At the transition-state theory on r²SCAN+rVV10 level, the reaction [C4H9S]* + HfCl4 → Cl* + [C4H9S]HfCl3 at a full inhibitor layer of butanethiol (bound by BuSH + OH* → C4H9S* + H2O; 5.6 per nm²) on Cu2O(100) model of the Cu native oxide, with 5.6 bridging OH sites per nm² (A = 1.43 nm², P = 10 Pa) (remark: not checked against measurements; from a constrained structure, not a true saddle; with estimated vibrations) shows an Arrhenius activation energy of the reaction from the adsorbed state at 250 °C of 3.48 eV, a lg(A/s⁻¹) for the forward reaction of the adsorbed reactant, T = 250 °C of 12.5, a log10(k/s⁻¹) from the adsorbed state at 250 °C of -21.0 and a log10 of the reaction probability at 250 °C of -35.3.

According to transition-state theory on rev-vdW-DF2//r²SCAN+rVV10, the reaction [C2H3O2]* + HfCl4 → Cl* + [C2H3O2]HfCl3* at a full inhibitor layer of acetic acid (bound by AcOH + OH* → C2H3O2* + H2O; 6.7 per nm²), less one molecule per cell, on a-HfO2 with a surface OH coverage of 6.7 per nm² (A = 1.19 nm², P = 10 Pa) (remark: not checked against measurements; an unconfirmed saddle; one patch of a glass that a learned potential made; with estimated vibrations) has an Arrhenius activation energy of the reaction from the adsorbed state at 250 °C of 1.37 eV, a log10(k/s⁻¹) from the adsorbed state at 250 °C of -0.1 and a base-10 logarithm of the per-site forward rate in s⁻¹ at 250 °C, assuming no reverse reaction of -1.0.